gaseous NiO2, name: nickel dioxide by PBE0-D3(BJ)//ωB97X-D3(BJ) (remark: not checked against measurements; a ground state's spin is unsure) -> VIE 10.86 eV, vertical EA 3.03 eV, adiabatic EA 3.20 eV
gaseous MnO(OH), name: hydroxooxomanganese by CCSD(T)//ωB97X-D3(BJ) (remark: not checked against measurements) -> VIE 9.96 eV, adiabatic IP 9.36 eV, vertical EA 1.98 eV, adiabatic EA 2.10 eV, vertical detachment energy of the anion 2.28 eV
gaseous InHI2, name: hydridodiiodoindium by PBE0-D3(BJ)//ωB97X-D3(BJ) (remark: not checked against measurements) -> VIE 9.20 eV, adiabatic IP 8.95 eV, adiabatic EA 1.86 eV
gaseous SOF, name: fluorooxosulfur by PBE0-D3(BJ)//ωB97X-D3(BJ) (remark: not checked against measurements) -> VIE 10.22 eV, adiabatic IP 9.97 eV, vertical EA 0.90 eV, vertical detachment energy of the anion 1.51 eV
gaseous RuMeCl3, name: trichloro(methyl)ruthenium by CCSD(T)//ωB97X-D3(BJ) (remark: not checked against measurements; a ground state's spin is unsure) -> VIE 9.14 eV, adiabatic IP 9.06 eV, adiabatic EA 3.26 eV, vertical detachment energy of the anion 3.42 eV
gaseous GaMe(NH2)2, name: diamido(methyl)gallium by ωB97M-V//ωB97X-D3(BJ) -> VIE 8.98 eV
gaseous Si(CH2tBu)Cl3, name: trichloro(neopentyl)silane by PBE0-D3(BJ)//ωB97X-D3(BJ) (remark: not checked against measurements) -> VIE 10.28 eV, adiabatic IP 9.57 eV, vertical detachment energy of the anion 2.54 eV
gaseous Si2Me6, name: hexamethyldisilane by r2SCAN-D4//ωB97X-D3(BJ) (remark: not checked against measurements) -> VIE 8.31 eV, adiabatic IP 7.49 eV
gaseous GeCl2Br, name: bromodichlorogermyl radical by PBE0-D3(BJ)//ωB97X-D3(BJ) (remark: not checked against measurements) -> VIE 9.42 eV, adiabatic IP 8.39 eV, vertical EA 2.86 eV, adiabatic EA 3.74 eV, vertical detachment energy of the anion 4.31 eV
gaseous FeCpCl(CO), name: carbonylchloro(cyclopentadienyl)iron by B2GP-PLYP-D3(BJ)//ωB97X-D3(BJ) (remark: not checked against measurements; a ground state's spin is unsure; spin-contaminated) -> VIE 8.09 eV, adiabatic IP 7.85 eV, vertical EA 0.87 eV, adiabatic EA 1.29 eV, vertical detachment energy of the anion 1.99 eV
gaseous AlH(OEt), name: ethoxohydridoaluminium by B2GP-PLYP-D3(BJ)//ωB97X-D3(BJ) (remark: not checked against measurements) -> VIE 7.61 eV, adiabatic IP 6.69 eV, vertical EA 0.66 eV, adiabatic EA 1.04 eV, vertical detachment energy of the anion 1.40 eV
gaseous RhF2(NH2), name: amidodifluororhodium by B2GP-PLYP-D3(BJ)//ωB97X-D3(BJ) (remark: not checked against measurements; a ground state's spin is unsure) -> VIE 10.22 eV, adiabatic IP 9.88 eV, vertical EA 2.23 eV, adiabatic EA 2.69 eV
gaseous LaCl3(NH3), name: amminetrichlorolanthanum by B2GP-PLYP-D3(BJ)//ωB97X-D3(BJ) (remark: not checked against measurements) -> VIE 10.56 eV, adiabatic IP 9.76 eV, vertical EA 0.39 eV, adiabatic EA 0.72 eV, vertical detachment energy of the anion 1.22 eV
gaseous TaF5(SMe2), name: (dimethyl sulfide)pentafluorotantalum by r2SCAN-D4//ωB97X-D3(BJ) (remark: not checked against measurements) -> VIE 10.27 eV, IP_ad (cation is a complex of weakly interacting fragments) 9.02 eV, adiabatic EA 0.57 eV, vertical detachment energy of the anion 1.28 eV
gaseous SnBr4, name: tin tetrabromide by PBE0-D3(BJ)//ωB97X-D3(BJ) (remark: not checked against measurements) -> VIE 10.46 eV, adiabatic IP 10.09 eV, vertical EA 1.70 eV, adiabatic EA 2.65 eV, vertical detachment energy of the anion 3.47 eV
gaseous SiCl2I2, name: dichlorodiiodosilane by CCSD(T)//ωB97X-D3(BJ) -> VIE 9.73 eV, adiabatic IP 9.48 eV
gaseous SnF4(PMe3), name: tetrafluoro(trimethylphosphine)tin by r2SCAN-D4//ωB97X-D3(BJ) (remark: not checked against measurements) -> VIE 10.05 eV, adiabatic IP 8.79 eV, adiabatic EA 1.32 eV, vertical detachment energy of the anion 2.56 eV
gaseous SnCl3, name: tin trichloride by PBE0-D3(BJ)//ωB97X-D3(BJ) (remark: not checked against measurements) -> VIE 9.60 eV, adiabatic IP 8.70 eV, vertical EA 3.24 eV, adiabatic EA 3.99 eV, vertical detachment energy of the anion 4.43 eV
gaseous Cu(allyl)2, name: bis(allyl)copper by ωB97M-V//ωB97X-D3(BJ) (remark: not checked against measurements; spin-contaminated) -> VIE 6.32 eV
gaseous In(C5Me5)Me, name: methyl(pentamethylcyclopentadienyl)indium by r2SCAN-D4//ωB97X-D3(BJ) (remark: not checked against measurements) -> VIE 5.93 eV, adiabatic IP 5.56 eV, vertical EA 0.83 eV
gaseous ZnCl2(NMe3), name: dichloro(trimethylamine)zinc by r2SCAN-D4//ωB97X-D3(BJ) (remark: not checked against measurements) -> VIE 9.41 eV, IP_ad (cation is a complex of weakly interacting fragments) 8.28 eV, adiabatic EA 0.55 eV, vertical detachment energy of the anion 1.76 eV
gaseous Sn(OEt), name: ethoxotin by B2GP-PLYP-D3(BJ)//ωB97X-D3(BJ) (remark: not checked against measurements) -> VIE 6.61 eV, adiabatic IP 6.28 eV, vertical EA 0.73 eV, adiabatic EA 0.89 eV, vertical detachment energy of the anion 0.98 eV
gaseous SiF2Cl, name: chlorodifluorosilyl radical by r2SCAN-D4//ωB97X-D3(BJ) (remark: not checked against measurements) -> VIE 10.07 eV, vertical EA 1.49 eV, vertical detachment energy of the anion 3.22 eV
gaseous YI, name: yttrium monoiodide by ωB97M-V//ωB97X-D3(BJ) (remark: not checked against measurements) -> VIE 6.46 eV, adiabatic IP 6.47 eV, adiabatic EA 0.77 eV
gaseous SeBr4, name: selenium tetrabromide by ωB97M-V//ωB97X-D3(BJ) (remark: not checked against measurements) -> VIE 9.35 eV, AIE (cation rearranges) 8.42 eV, vertical EA 2.52 eV, adiabatic EA 3.73 eV, vertical detachment energy of the anion 4.68 eV
gaseous CoOI2, name: diiodooxocobalt by CCSD(T)//ωB97X-D3(BJ) (remark: not checked against measurements; a ground state's spin is unsure) -> VIE 8.81 eV, AIE (cation rearranges) 8.49 eV, adiabatic EA 4.75 eV
gaseous SiH2Cl2, name: dichlorosilane (DCS) by PBE0-D3(BJ)//ωB97X-D3(BJ) -> VIE 11.28 eV, adiabatic IP 11.07 eV
gaseous GaEtCl2, name: dichloro(ethyl)gallium by r2SCAN-D4//ωB97X-D3(BJ) (remark: this method's mean absolute error is over its lab check's limit) -> VIE 10.10 eV
gaseous SiH2(SiMe3), name: dihydrido(trimethylsilyl)silicon by CCSD(T)//ωB97X-D3(BJ) (remark: not checked against measurements) -> VIE 7.72 eV, vertical EA 0.98 eV, adiabatic EA 1.61 eV, vertical detachment energy of the anion 2.24 eV
gaseous NbO(OH)2, name: dihydroxooxoniobium by r2SCAN-D4//ωB97X-D3(BJ) (remark: not checked against measurements) -> VIE 7.88 eV, adiabatic IP 7.55 eV, vertical EA 0.60 eV, adiabatic EA 0.78 eV, vertical detachment energy of the anion 0.83 eV
gaseous Zr(NH2)2, name: diamidozirconium by B2GP-PLYP-D3(BJ)//ωB97X-D3(BJ) (remark: not checked against measurements; a ground state's spin is unsure; not a one-electron transition, so may not be a spectrum's first strong band) -> VIE 6.09 eV
gaseous Al(iBu), name: isobutylaluminium by CCSD(T)//ωB97X-D3(BJ) -> VIE 7.46 eV, adiabatic IP 7.31 eV